First-principles data

formula	space group	system	measured	functional	theoretical maximum gap around the Fermi energy [eV]	theoretical energy of the lowest unoccupied state relative to the highest occupied state [eV]
InAl<sub>3</sub>N<sub>4</sub>	Cmmm	neutral point defect Al<sub>In</sub>, supercell of 32 atoms	-	LAK	4.175	4.175
GaAl<sub>5</sub>As<sub>2</sub>Sb<sub>4</sub>	P3m1	-	-	DFT-r2SCAN	0.588	0.588
H6PNO4	I-42d	-	optical gap = 6.8 eV (approximate one-photon absorption edge)	DFT-HSE06	7.508	7.508
NaHCN2	Pbcm	P substituting for N (4-fold site), 6.25% P	-	DFT-r2SCAN	3.427	3.427